Computed values

According to PBEsol, MgTiO3 [C2/c] has an average distance from the Ti site to its 4 nearest neighbors of 1.826 Å.
At the PBE level, TiSi3O8 [C2] shows an average distance from the Ti site to its 4 nearest neighbors of 1.812 Å.
According to PBE, TiSiO4 [P2_1] has an average distance from the Ti site to its 4 nearest neighbors of 1.816 Å.
According to PBEsol, TiSiN2O [Cc] has an average distance from the Ti site to its 4 nearest neighbors of 1.882 Å.
According to PBEsol, GeTi2O6 [C2] has an average distance from the Ti site to its 4 nearest neighbors of 1.812 Å.